Ga₄GeAs₂Te in I-42m by HSE06+D3 => average volume per atom 23.8 Å³ per atom
Ga₆Ba₅O₁₄ in Cmc2₁ by HSE => average volume per atom 16.3 Å³ per atom